r²SCAN+U ΔSCF, scaled to measurement predicts that paraelectric LaGeBO5 has an estimated energy of Ce³⁺'s lowest 4f-5d absorption of 4.44 eV.

r²SCAN predicts that Li2SnTeO6 (Pnn2, orthorhombic) has a formation energy of -1.76 eV/atom.

r²SCAN predicts that DyCrO3 (Pnma, orthorhombic) has an energy of a vacancy of O in a face of 4.57 eV.

r²SCAN gives Sr2Cr3As2O2 (I4/mmm, tetragonal) a shear modulus of 55 GPa and a Young's modulus of 133 GPa.

r²SCAN+rVV10 gives La5Bi3 (P6_3/mcm, hexagonal) an elongation of the equilibrium shape of 1, a flatness of the equilibrium shape of 1.083, a share of the equilibrium shape on its main form of face of 33 %, a mean surface energy of the equilibrium shape of 0.92 J/m², a formation energy of a 5 nm particle of -0.769 eV per atom and a sphericity of the equilibrium shape of 0.96.

r²SCAN gives Zr2Ru (Fd-3m) a formation energy of -0.37 eV/atom.

r²SCAN predicts that Zr5CrSb2 (I4/mcm, tetragonal) has a calculated band gap of 0.00 eV.

r²SCAN gives the (0001) surface of ilmenite-type MgGeO3 (R-3) a surface energy of 1.14 J/m2.

HSE predicts that Cu2BeSnTe4 (I-42m, tetragonal) has a calculated least direct gap of 0.43 eV and a calculated band gap with spin-orbit coupling of 0.11 eV.

the study of doping limits (r²SCAN, against HSE06's band edges) gives Rb2HgSnS4 (C2, monoclinic) a n-type doping limit below the conduction-band bottom of 0.778 eV.

r²SCAN+U gives CaCr(PO4)2 (C2/m) a density of 3.34 g/cm³ and an energy above competing phases of 13 meV/atom.

r²SCAN predicts that Au2PbP2 (Cmcm, orthorhombic) has a shear modulus of 31 GPa and a Young's modulus of 84 GPa.

r²SCAN predicts that the (121) surface of NiZn4 (I4/m) (no spin) has a work function of 4.67 eV.

r²SCAN+rVV10 predicts that a (11-2)-oriented CdSbP surface (C2, monoclinic) has a surface energy of 0.59 J/m2.

r²SCAN predicts that Zr2Mo3Ir (P63/mmc) has a magnetic moment of 0.00 μB/atom.

r²SCAN predicts that a neutral Mg vacancy (VMg) in Mg2HgTe3 (Cc, monoclinic) has a change of the net moment by a vacancy of 0.00 μB.

derived from a search for surface states (r²SCAN+rVV10) gives AlSb (F-43m, cubic) a share of the crystal's semilocal gap that the face keeps of 62 %.

r²SCAN predicts that Ag4SnP10 (R3m, rhombohedral) has a shear modulus of 37 GPa and a Young's modulus of 94 GPa.

r²SCAN predicts that Bi5Ti2O12 (C2/m, monoclinic) has a volume of 14.1 Å³/atom.

HSE gives Ca14CdZnO16 (P4mm, tetragonal) a formation energy of -2.77 eV/atom.

HSE gives SrGaAlTe4 (P4/nbm, tetragonal) a calculated least direct gap of 1.56 eV and a calculated band gap with spin-orbit coupling of 1.33 eV.

r²SCAN+rVV10 gives Cu2ZnSiSe2S2 (P1) a volume of 19.2 Å³/atom.

r²SCANh predicts that CaAl2Si2-type BaCd2As2 (P-3m1) has a formation energy of -0.84 eV/atom.

r²SCAN+U, scaled to measurement gives Cs4Mg3Cl10 (Cmce) an energy of Mn²⁺'s emission from r2SCAN+U of 1.99 eV.

a calculation of effective masses (r²SCAN on HSE06's structure, without spin-orbit coupling) gives Ca2HfO4 (Pbam, orthorhombic) a density-of-states mass of the electrons of 0.75 mₑ, a density-of-states mass of the holes of 3.53 mₑ, a mean hole mass of 2.79 mₑ, an electrons' least distance to the next band, among the states near their edge of 0.32 eV, an electron mass in the lightest direction of 0.46 mₑ and an electron mass in the heaviest direction of 1.22 mₑ.

r²SCAN gives Na3Au2Bi3 (Cmcm, orthorhombic) a density of 8.24 g/cm³, an energy above competing phases of 37 meV/atom, a cohesive energy of 2.43 eV/atom and a states at Fermi level of 0.40 per eV per atom.

GGA-PBEsol gives Zr4CN3 (R-3m, rhombohedral) a shear modulus of 168 GPa and a Young's modulus of 415 GPa.

r²SCAN predicts that interstitial S in Sc3Zr5N8 (R-3m) (remark: with one N atom pushed out of its site) has a volume that one added S atom takes up of 23.7 Å³.

r²SCAN+rVV10 predicts that a (210)-oriented Cr3Si-type Mo3Os surface has a work function of 4.58 eV.

r²SCAN predicts that a (130)-oriented Zr2Ni6Cu surface (C2/m, monoclinic) (no spin) has a work function of 4.25 eV.

r²SCAN+D4 predicts that BiGeTe3 (R-3, rhombohedral) has a shear modulus of 13 GPa and a Young's modulus of 32 GPa.

RPA, on RPBE's structures predicts that a (0001)-oriented NdRh6Sb4 surface (P-6m2, hexagonal) has an adsorption energy of CO in the RPA of -2.07 eV.